Calculated properties

## amorphous SiO2 with a surface OH density of 4.1 nm⁻², band of the torsion of OH bonded to Si (mixed with the rock of CH2 bonded to C and N; the higher in wavenumber of 2 such; one mode per cell) at the reacting site after the step O-H* + SiMe3(NC4H8) → O-SiMe2(NC4H8)* + CH4, 1.5 nm² cell
r2SCAN+rVV10 results
remark: such values missed their lab check in r2SCAN+rVV10; one small patch, and a learned potential made the glass; the product may have lower forms
wave number (harmonic): 1114 cm-1